Calculated properties

At the r²SCAN+rVV10 level, Hf$_{0.5}$Zr$_{0.5}$O$_{2}$ in the polar orthorhombic Pca2_1 phase ((011)-oriented film at -1% biaxial strain, single Hf$_{16}$Zr$_{16}$O$_{64}$ special quasirandom structure) shows a mean atomic charge of O from Bader analysis of -1.35 e.